Within DFT-LDA, the (010) surface of Y6CSe3S2 (C2/m) (5.8 Å film) (remark: doubtful: it includes the strain energy of another functional's geometry) is found to have a surface energy of 1.2 J/m².

Within vdW-DF-cx, NbCoSi(0 0 1) surface (P4/nmm) (thickness t = 12.3 Å) (remark: doubtful: it includes the strain energy of another functional's geometry) is found to have a surface energy of 2.8 J/m².

KRhSe2(10-10) surface (P-3m1) (thickness t = 13.2 Å) was studied in DFT (PBEsol), where its surface energy equals 0.5 J/m².

Within HSE06 hybrid DFT, RbSnCl3(0 1 0) surface (Amm2) (thickness t = 19.0 Å) (remark: doubtful: it includes the strain energy of another functional's geometry) is found to have a surface energy of -0.1 J/m².